{"compound": "Sr4Br7Cl", "space_group": "Pm", "method": "PET-OMAD-S+D3(BJ) (machine-learned potential)", "transverse sound velocity v_t of the polycrystalline aggregate [km/s]": 1.597, "elastic-constant Debye temperature T_D [K]": 168.4}
{"compound": "Ti8ZnCd", "space_group": "Cmmm, orthorhombic", "method": "PBEsol", "remark": "doubtful: it relaxed to a cell whose proportions differ from the given one's by over 8%", "bulk modulus B_0 [GPa]": 111}
{"compound": "2H-WS2", "space_group": "P63/mmc", "expt.": "smallest direct gap = 1.98 eV (300 K, A exciton transition energy, exciton binding not added)", "method": "HSE06", "calculated smallest valence-to-conduction band gap at the same k-point [eV]": 2.240}
{"compound": "silicon(IV) sulfide", "space_group": "Pnnm, orthorhombic", "method": "optB88-vdW", "calculated smallest valence-to-conduction band gap at the same k-point [eV]": 0.934}
{"compound": "BeIn2SiN4", "space_group": "I-42m, tetragonal", "method": "PBEsol", "long-wavelength index of refraction (isotropic average)": 2.515}
{"compound": "ZnHfO3", "space_group": "R3c", "method": "SCAN+rVV10", "electron effective mass [mₑ]": 0.41}
{"compound": "Ti2AuC", "space_group": "R3m, rhombohedral", "method": "HSE06", "heat of formation [eV/atom]": -0.7}
{"compound": "Cs2PuCl6", "space_group": "P-3m1", "system": "+0.8% biaxial strain in the (11-20) plane", "method": "PET-OMat-S (machine-learned potential)", "strain-induced change in total energy [meV per atom]": 0.228, "average in-plane stress (tensile positive) [GPa]": 0.128}